Within PBEsol on HSE06 geometries, a B-for-Mg substitution next to the H interstitial in rock-salt MgO (charge +1, spin 1/2, about Cs symmetry, nucleus: Mg with 6 O at 2.03 to 2.12 Å and 1 B at 2.52 Å, 2.52 Å from the atom with the most spin, mean of 2 alike) (remark: this charge is never the stable one; the isotropic part lacks core polarization) is found to have an isotropic ²⁵Mg hyperfine coupling a of -2.70 MHz and an axial ²⁵Mg hyperfine coupling b (A∥ = a + 2b) of -0.15 MHz.
Within r2SCAN ΔSCF on r2SCAN+rVV10 geometries, a C atom (bonded to O and 2 C, and to O of the surface) of intact adsorbed acetone on ZrO₂(1̄11) (monoclinic, clean surface) (coverage 0.75 per nm²) (remark: not checked against measurements; a bond of the surface opens) is found to have a core-level C 1s binding-energy shift (relative to C bonded to O and 2 C in gaseous acetone) of -1.15 eV, an initial-state part of the C 1s shift (relative to C bonded to O and 2 C in gaseous acetone) of 0.84 eV and a final-state (screening) part of the C 1s shift (relative to C bonded to O and 2 C in gaseous acetone) of -1.99 eV.
Ga₂O₃ [R3̄c] (corundum-type structure, in tension along [2-1-10], other stresses relaxed) was studied in DFT (r2SCAN) (remark: past the first instability in r2SCAN), where its transverse strain (along [01-10], at 11.6% tensile strain) equals -3.2 %, its transverse strain (along [01-10], at 12.1% tensile strain) equals -3.3 %, its transverse strain (along [01-10], at 12.5% tensile strain) equals -3.3 %, its transverse strain (along [01-10], at 13.1% tensile strain) equals -3.4 %, its transverse strain (along [01-10], at 13.8% tensile strain) equals -3.5 % and its transverse strain (along [01-10], at 15% tensile strain) equals -3.7 %.
(111) cleavage with Ru replacing Ir atoms at the fracture plane in Ir [Fm3̄m] (3.91 Ru per nm² or 1 per 4 primitive cells of the plane, neutral cell, cut between atomic planes 2.22 Å apart, with Ru on the relaxed surface after cleaving) was studied in DFT (r2SCAN) (remark: may be of another magnetic state), where its Bader charge of Ru equals 0.30 e, its shortest Ru-Ir distance equals 2.647 Å and its height of Ru above the outermost host atom equals -0.01 Å.
A F-for-O substitution next to a Zr-for-Hf substitution in o-HfO₂ [Pca2₁] (charge 0, spin 1/2, on the O site with 3 Hf at a mean 2.10 Å, about C1 symmetry, nucleus: Zr with 6 O at 2.10 to 2.38 Å and 1 F at 2.21 Å, part of the defect and with the most spin) was studied in hybrid DFT (HSE06) (remark: the electron may be partly the host's own), where its net spin on the atom (in its Voronoi cell) equals 0.512 electrons, its net s spin on the atom (in its PAW sphere) equals 0.044 electrons, its net p spin on the atom (in its PAW sphere) equals -0.001 electrons, its net d spin on the atom (in its PAW sphere) equals 0.392 electrons and its net f spin on the atom (in its PAW sphere) equals 0.001 electrons.
Within LAK ΔSCF on r2SCAN geometries, the metal atom (of those within 4 Å) whose 1s level changes most at interstitial H (charge +1) in amorphous phase of In-Ga-Zn-O with 1:3:6 cation stoichiometry (remark: not checked against measurements; a learned potential made the glass; some sites include a lasting rearrangement of the glass) is found to have a scatter (1σ) of the core-level Ga 2p binding-energy shift (over 6 sites where that is Ga) of 0.19 eV.
An ordered monolayer of the phosphonic acid C12H24F3O3P (R-PO(OH)2 → RPO3H* + H*, R = 12,12,12-trifluorododecyl, H* on a surface anion) on pristine (101) face of TiO₂ in the anatase structure (2.58 molecules per nm², 1 per cell) was studied in rev-vdW-DF2 (remark: this kind of calculation missed its lab check; such tilts were far too large), where its tilt of the tails from the surface normal equals 63 degrees.
Within r2SCAN+rVV10, H₂/α-cristobalite SiO₂(101) with 4.9 F nm⁻² (coverage 0.61 per nm², intact) is found to have a net Bader charge on the adsorbate of 0.01 e and a vacuum level shift on adsorption of -0.01 eV.
*Si₃H₈ decomposition to *SiH₃SiH₂ + *SiH₃ over the Si-terminated (101̄2) facet of TaSi₂ already covered by 7.9 Br adatoms per nm² (1.53 nm² cell) was studied in harmonic transition-state theory on r2SCAN+rVV10//rev-vdW-DF2 (remark: the same calculation in rev-vdW-DF2 missed its lab check on clean surfaces' barriers; the surface itself rearranges; an adsorbed state may be short-lived; the layer has a lower arrangement that the search missed; the layer rearranges into a higher form than its reference, and a lower one may exist; may include a further rebuilding of the surface; only an estimate, as no saddle converged), where its log10 of the backward rate constant in s⁻¹ (300 °C, per site at unit coverages) equals 1.7.
An O atom (neighbours Zn at 1.84 Å (which has 3 O), Zn at 1.85 Å (4 O), Zn at 1.96 Å (4 O)) in amorphous InGaZnO4 of low density (4.75 g/cm³) (defect-free, quenched sample 6, 1 eV broadening, energy scale calibrated to ZnO's measured peak) was studied in r2SCAN with half a core hole (remark: such values missed their lab check; a learned potential made the glass), where its onset of the O K-edge absorption (where the cross-section reaches 0.25 Mb) equals 531.58 eV, its centroid of the O K-edge absorption (over 528 to 548 eV) equals 538.90 eV, its peak energy of the O K-edge absorption (1st of 2 peaks) equals 535.4 eV and its peak energy of the O K-edge absorption (2nd of 2 peaks) equals 539.1 eV.
The reaction O-H* + ZrCp(NMe2)3 → O-Zr(C5H5)(NMe2)2* + HNMe2 (first ligand exchange) on Si(100)-2×1 surface with one OH and one H per dimer and all OH groups aligned on one side of the row (1.18 nm² cell) was studied in HSE06-D3(BJ)//r2SCAN+rVV10 with a ωB97M-V cluster correction (remark: r2SCAN+rVV10 missed its lab check on barriers; a barrierless path may exist; the saddle may be that of another motion), where its activation barrier (largest rise from a minimum to a saddle) equals 0.04 eV, its transition-state energy (relative to the separated reactants) equals -1.02 eV, its reverse barrier (largest rise from a minimum to a saddle) equals 0.91 eV and its overall barrier (largest rise from any state to a later one, desorption included) equals 0.25 eV.
Within r2SCAN ΔSCF on r2SCAN+rVV10 geometries, a C atom (in C3H9Si; bonded to 3 H and Si; one of 2 alike) of reacted SiMe3Cl (split into C3H9Si (on O and Y) and Cl (on Y)) on clean bixbyite Y₂O₃(111) surface (coverage 0.52 per nm²) (remark: its lab check passed, but had no case like this; other products may be lower) is found to have a core-level C 1s binding energy (from the vacuum level of the adsorbate-free surface, calibrated to one measured line) of 288.90 eV.
Within optB88-vdW//rev-vdW-DF2, the reaction Ta(NH)I3* → Ta(HI)NI2* on N-terminated ε-TaN(10-11) (remark: this method puts whole depositions too far uphill; a pose with a barely broken bond is lower) is found to have a reaction energy (each species adsorbed separately) of 0.61 eV.
Within LC-ωPBE-D3(BJ)/SMD//B3LYP-D4, reaction of aqueous OH⁻ with the B(NH₂)₂–NHB(NH₂)₂ cluster (BN model) breaking the B–N bond (3 further explicit waters, etchant at 1 mol/L, associative path) (remark: this method missed its lab check; the change with temperature is unreliable) is found to have a log10 of the Eyring rate per bond in s⁻¹ (80 °C, 1 mol/L of etchant) of -4.3.
F on O's site in amorphous In-Ga-Zn oxide (In:Ga:Zn = 1:2:1) (mean over sites) was studied in HSE06 (relaxed in HSE06) (remark: a learned potential made the glass; not checked against measurements; the sites that gave a value needn't be typical), where its Fermi level, counted upwards from the conduction band minimum, at which the ion takes two electrons and parts into a neutral O vacancy and a distant ion (charge +1) equals 0.47 eV.
The band of the symmetric Mo-F stretch of F bonded to three Mo (2 modes per cell) at the reacting site before the step WF4* → WF3* + F* (earlier: WF6 dissociates at its bond to F, then the fragment gives F to the face) on bare Mo(110) (1.1 nm² cell) was studied in r2SCAN+rVV10 (remark: such values missed their lab check in r2SCAN+rVV10), where its harmonic wavenumber (intensity-weighted mean) equals 419 cm-1.
P42/nmc-phase HfO₂ whose cation sites are 6.25% Ba and whose O sites are 3.12% vacant, the vacancies compensating the dopant (clamped to the polar phase's (001) plane at -2% biaxial strain, in its own lowest orientation, one quasi-random Hf30Ba2O62 cell) was studied in DFT (r2SCAN) (remark: not checked against measurements; the tetragonal cell is distorted, and is tetragonal only on average), where its shortest edge of the pseudocubic cell equals 4.929 Å, its middle edge of the pseudocubic cell equals 5.189 Å and its longest edge of the pseudocubic cell equals 5.256 Å.
Within hybrid DFT (HSE06), a dangling bond of Ge3≡Ge• type near the Ge(111)/GeO₂ interface (1.0 Å into the Ge from interface 1, total charge 0, reaction: Ge• + H2 → Ge-H + H) (remark: one path at one site in one model; the released atom ends up bonded, not free; may include a change elsewhere in the stack; the reactants have a lower arrangement; not checked against measurements) is found to have an energy of the initial state relative to the neutral dangling bond alone and H2 in the gas of 0.45 eV.
the reaction Ru(C2H5)Cp(CO)2* → Ru(cyclo[CCHCHCHCH])(C2H5)(CO)2* + H* on Ru(10-15) precovered with 8.9 CO per nm² (1.69 nm² cell) was studied in harmonic transition-state theory on r2SCAN+rVV10//rev-vdW-DF2 (remark: the same calculation in rev-vdW-DF2 missed its lab check on clean surfaces' barriers; the barrier may be far too high, as the path may not begin at the reactant's lowest pose; may be too fast, as any rise to the separated fragments isn't counted), where its log10 of the forward rate constant in s⁻¹ (200 °C) equals 3.8, its log10 of the forward rate constant in s⁻¹ (300 °C) equals 5.4 and its log10 of the forward rate constant in s⁻¹ (400 °C) equals 6.5.
S migration by the interstitial mechanism in Ti2N [P42/mnm] (at rest S takes a site of N and pushes that atom out, in the fastest direction, along [001], under 1 bar of S2, as if the solution stayed dilute and no compound formed) was studied in PBEsol + harmonic transition-state theory on rescaled r2SCAN geometries and vibrations (remark: not checked against measurements; the lowest interstitial has a host atom off its site, which may take a high barrier to reach; in the undisturbed crystal it would dissolve less, bind to vacancies more strongly and perhaps move faster; one saddle of the network is mostly a move of host atoms, with an assumed prefactor; reaching this path from the most stable site may cost more; beyond the dilute limit, so only a formal value), where its log10 of the permeability in atoms/(m s) (100 °C) equals 21.7, its log10 of the permeability in atoms/(m s) (400 °C) equals 19.5 and its log10 of the permeability in atoms/(m s) (800 °C) equals 18.6.
Within DFT (r2SCAN), a near-interface O vacancy with added NH, for a-SiO₂ on a-InGaZnO₄ (2.2 Å into the amorphous InGaZnO4 from interface 1) (remark: one site in one model; a metastable level in HSE06; the glass itself may hold the carrier; includes a wider rearrangement of the stack; the same calculation in HSE06 missed its lab check) is found to have a transition level above valence band of amorphous InGaZnO4 (+2/+1) of 0.79 eV.
Within PBEsol ΔSCF on HSE06 geometries, an In atom (bonded to 5 O at 2.05 to 2.25 Å; 2.4 Å from the defect's centre; 4.4 Å into the amorphous In3GaZn2O8 from the interface) at interstitial H (charge +1; 6.2 Å into the amorphous In3GaZn2O8 from the interface) in a stack of amorphous In₃GaZn₂O₈ with an amorphous HfO₂ overlayer (remark: atoms' shifts narrowly missed their lab check; one small model of the interface) is found to have a core-level In 3d binding-energy shift (relative to the same atom without the defect) of 0.32 eV, an initial-state part of the In 3d shift (relative to the same atom without the defect) of 0.36 eV and a final-state (screening) part of the In 3d shift (relative to the same atom without the defect) of -0.04 eV.
the polar Pca2₁ phase of HfO₂ with 6.25 cat.% Ho and compensating vacancies on 1.56% of O sites (stress-free, one quasi-random Hf30Ho2O63 cell, uniform polarization reversal through the tetragonal structure) was studied in r2SCAN+rVV10 (remark: the tetragonal structure is distorted; 4f levels left out), where its volume per cation site (at the transition state) equals 33.52 Å³ and its calculated band gap (at the transition state) equals 4.37 eV.
Within r2SCAN with half a core hole, an O atom (neighbours Ga at 1.82 Å (which has 4 O), Ga at 1.89 Å (4 O), Zn at 2.00 Å (4 O)) in Ga-Zn-O in the amorphous phase (Ga:Zn at. ratio 1:2) (defect-free, quenched sample 5, 1 eV broadening, energy scale calibrated to ZnO's measured peak) (remark: such values missed their lab check; a learned potential made the glass) is found to have an onset of the O K-edge absorption (where the cross-section reaches 0.25 Mb) of 532.53 eV, a centroid of the O K-edge absorption (over 528 to 548 eV) of 539.12 eV, a peak energy of the O K-edge absorption (1st of 3 peaks) of 536.2 eV, a peak energy of the O K-edge absorption (2nd of 3 peaks) of 540.4 eV and a peak energy of the O K-edge absorption (3rd of 3 peaks) of 544.0 eV.
Within PBEsol + transition-state theory with r2SCAN vibrations, the Si vacancy on Si/W-terminated C11b WSi2(110) (ideal cut) (remark: the same calculation in r2SCAN missed its lab check on pure metals' adatoms; this ideal face wouldn't be stable in equilibrium; may not be converged with the cell's size) is found to have a log10 of the surface mass-transport diffusivity δD in cm³/s at 100 °C (across [-110], stoichiometric crystal) of -39.2, a log10 of the surface mass-transport diffusivity δD in cm³/s at 300 °C (across [-110], stoichiometric crystal) of -29.0 and a log10 of the surface mass-transport diffusivity δD in cm³/s at 400 °C (across [-110], stoichiometric crystal) of -26.2.
A Ge-for-Al substitution next to a Li-for-Al substitution in wurtzite AlN [P6₃mc] (charge +1, spin 1, about C1 symmetry, nucleus: N with 3 Al at 1.89 to 1.92 Å and 1 Li at 2.17 Å, with the most spin) was studied in r2SCAN on HSE06 geometries (remark: the ground state is unsure; in a test radical the isotropic part was over 25% off the all-electron value), where its isotropic ¹⁴N hyperfine coupling a equals 20.4 MHz and its axial ¹⁴N hyperfine coupling b (A∥ = a + 2b) equals 16.9 MHz.
Within r2SCAN+rVV10, the ligand transfer F* + AlCl(CH3)2 → Cl* + AlF(CH3)2, which hands Cl to a top Hf atom (originally bonded to 6 F) on HfF₄(1̄11) surface (1.78 nm² cell) is found to have a Cl-Hf distance at the transition state (a bond that the reaction forms) of 2.42 Å, a Al-F distance at the transition state (a bond that the reaction forms) of 1.78 Å, a Al-Cl distance at the transition state (a bond that the reaction breaks) of 2.67 Å, a F-Hf distance at the transition state (a bond that the reaction breaks) of 2.11 Å and a lower bound on the transition state's imaginary frequency of 107 cm-1.
Within r2SCAN+rVV10, a free-standing HfO₂ slab (parent phase: monoclinic P21/c, orientation: (001), cation layers: 6) (2×1 cell, bare, doped with 2 Lu for Hf and 1 O vacancy per 53 Å² cell, dopants in the outermost cation layer) (remark: not checked against measurements) is found to have a mean change on doping in the bond vectors of cation layer 1 (counted from the face near the dopants) of 0.67 Å, a mean change on doping in the bond vectors of cation layer 2 (counted from the face near the dopants) of 0.17 Å, a mean change on doping in the bond vectors of cation layer 3 (counted from the face near the dopants) of 0.07 Å, a mean change on doping in the bond vectors of cation layer 4 (counted from the face near the dopants) of 0.04 Å, a mean change on doping in the bond vectors of cation layer 5 (counted from the face near the dopants) of 0.02 Å and a mean change on doping in the bond vectors of cation layer 6 (counted from the face near the dopants) of 0.01 Å.
Within hybrid DFT (HSE06), an Al-for-In substitution next to a W-for-In substitution in cubic In₂O₃ (in its lowest form at each charge) (remark: an unsure charge correction; not checked against measurements) is found to have a relaxation volume (charge +3, Fermi level at the valence band top) of -10.1 Å³ and a relaxation volume (charge +3, Fermi level at the conduction band bottom) of 7.7 Å³.
A Hf-for-Al substitution next to an Y-for-Al substitution in α-Al₂O₃ [R3̄c] (charge 0, spin 1/2, about C3 symmetry, nucleus: O with 4 Al at 1.86 to 1.99 Å, 3.42 Å from the atom with the most spin, mean of 3 alike) was studied in hybrid DFT (HSE06), where its principal ¹⁷O hyperfine value (smallest in size) equals -2.08 MHz, its principal ¹⁷O hyperfine value (middle in size) equals -2.13 MHz, its principal ¹⁷O hyperfine value (largest in size) equals -3.48 MHz and its core-polarization part of the isotropic ¹⁷O hyperfine coupling equals 0.16 MHz.
Within PBEsol on r2SCAN+rVV10 geometries, an unsupported 6-cation-layer slab model of the rutile (P42/mnm) TiO₂ (110) surface (2×1 cell, bare, doped with 1 Mg for Ti and 1 O vacancy per 38 Å² cell, dopants in the outermost cation layer) (remark: the same calculation in r2SCAN+rVV10 missed its lab check) is found to have a segregation energy from the film's middle (negative if favorable) of -0.361 eV per Mg.
Al(CH3CH(CH2)CH3)Cp adsorbed on Al/Cu-terminated η2-CuAl(001) (axes b < c < a) was studied in rev-vdW-DF2, where its net Bader charge on the adsorbate equals 0.21 e, its work function change on adsorption (one adsorbate per 1.48 nm²) equals -0.43 eV and its highest harmonic wavenumber of the adsorbate equals 3132 cm-1.